DFT results

Compound & Symmetry & Functional & Formation energy per atom [eV per atom] \\
\hline
mercury vanadium chloride HgVCl3 & P63/mmc & r²SCAN+U & -1.1 \\
osmium bismuth bromide OsBi4Br2 & I4/m & GGA-PBE & -0.2 \\
strontium bismuth oxide Sr4Bi2O & I4mm & r²SCAN+rVV10 & -1.7 \\
mercury vanadium oxide HgVO3 & P-1 & r²SCAN+rVV10 & -1.9 \\
LaTi2Ga4 & I4/mmm & r²SCAN & -0.6 \\
cesium thallium fluoride Cs3TlF6 & Fm-3m & GGA-PBEsol & -2.4 \\
ytterbium yttrium scandium oxide YbYSc2O6 & Pmc21 & r²SCAN & -3.7 \\
ZrTaSi & I4/mmm & GGA-PBE & -0.7 \\